r2SCAN on r2SCAN+rVV10 geometries predicts that a C atom (bonded to H and 2 C; one of 3 alike) of intact adsorbed MgCp2 on α-cristobalite SiO2(101) with 4.9 single silanols per nm² (coverage 0.61 per nm²) (remark: partly dissociated, with a bond stretched by over 18%) has a Bader atomic charge q(C) in the electronic ground state of -0.05 e, a Bader atomic charge q(C) in the core-hole final state, hole charge counted of -1.22 e, a Bader electrons gained by the adsorbate upon core-hole creation (overestimates the charge transfer) of 0.08 and a spread of the C 1s initial-state shifts across like atoms (highest minus lowest) of 0.15 eV.
scalar-relativistic r2SCAN predicts that a two-atom system of uncharged Rb and Rh in free space (lowest state found, positive when the dipole vector (− to +) points toward Rh) has an electric dipole moment at an internuclear distance of 1.3 Å of 0.95 D, an electric dipole moment at an internuclear distance of 1.4 Å of 0.57 D, an electric dipole moment at an internuclear distance of 1.5 Å of 0.03 D, an electric dipole moment at an internuclear distance of 1.6 Å of -0.60 D, an electric dipole moment at an internuclear distance of 1.8 Å of -1.92 D and an electric dipole moment at an internuclear distance of 2 Å of -3.20 D.
DLPNO-CCSD(T)/CBS//B3LYP-D4 plus ωB97M-V/SMD solvation gives HF + B(OH)2(NHSiH3) → SiH3(NH2) + BF(OH)2 (in water) (solutes in molecular (undissociated) form, 1 M in pure water, implicit solvation only) (remark: ωB97M-V favors borates' fluorination far too much, to judge by measurements; the continuum hydrates HF too weakly) a Gibbs free energy of reaction at 25 °C of -38.1 kJ/mol.
r2SCAN+rVV10 predicts that the reaction AsH3(g) + H* → AsH2* + H2(g) (exchange with a surface group; the two bonds swap partners) at a surface Si atom on (2×1) phase of H-covered Si(001) (surface cell area 2.36 nm²) has a bond distance of the new As-Si bond in the product state of 2.38 Å.
r2SCAN+rVV10 predicts that wz-Al0.67Sc0.33N with a cation-site La concentration of 8.33% (film orientation (0001), 0% biaxial strain, single quasi-random Al28Sc16La4N48 supercell, mono-domain) (remark: this method missed its lab check) has a d33,f along the film normal of 11.22 pm/V.
DFT-PBEsol gives EuGe2-type BaSi2 (r2SCAN lattice parameters and atomic positions) a ρλ along the a axis at constant λ of 22.4 ×10⁻¹⁶ Ω m², a (ρ₀λ)_c, constant mean free path of 28.8 ×10⁻¹⁶ Ω m² and a ρλ product (constant mean free path, from the direction-averaged conductivity) of 24.2 ×10⁻¹⁶ Ω m².
DFT-r2SCAN gives the γ-line for a rigid shift of 1/2[1-10] on the (110) plane of CdS (F-43m, cubic) (remark: not checked against measurements) an unstable stacking-fault energy, relaxed only along the normal of 658 mJ/m², a fractional slip displacement at the energy maximum, relaxed only along the plane normal of 0.5 and a τ_max (relaxed only along the normal) of 5.43 GPa.
DFT-PBEsol gives sulfur substituted for ruthenium at the coincidence-site-lattice (CSL) interface of RuAl(110) and Ti(0001) (Γ = 1/1.26 atoms/nm², 10:18 interface supercell, twisted by 5.3°, Ti lattice strained -2.2% and -4.2%) (remark: the same calculation in r2SCAN missed its lab check; an idealized interface, with no sites tried inside the Ti; the conductor would break within itself first) a free-surface minus interface segregation energy per solute atom (Rice-Wang, negative = embrittling), with the solute on the RuAl fracture surface of -1.37 eV.